reaction Ru(acac)3* → Ru(CH3C(O)CHC(CH2)O)(acac)2* + H* on Ru(0001) precovered with 5.7 CO per nm², 1.59 nm² cell, acac: acetylacetonate; harmonic transition-state theory on r²SCAN+rVV10//rev-vdW-DF2 (remark: the same calculation in rev-vdW-DF2 missed its lab check on clean surfaces' barriers; any barrier to entering the layer is left out; may be too fast, as any rise to the separated fragments isn't counted); log10 γ (reaction probability per gas-phase collision with the surface, no blocking by the layer, 300 °C): 0.0
dissociation of adsorbed SiH(CH3)3 into adsorbed Si(CH3)3 and H on Mo(110) with 2.3 preadsorbed Cp ligands per nm², lateral cell area: 1.75 nm²; harmonic transition-state theory on rev-vdW-DF2 (remark: this method missed its lab check on clean surfaces' barriers; any barrier to entering the layer is left out; may be too fast, as any rise to the separated fragments isn't counted); log10 γ (reaction probability per gas-phase collision with the surface, no blocking by the layer, 300 °C): -0.1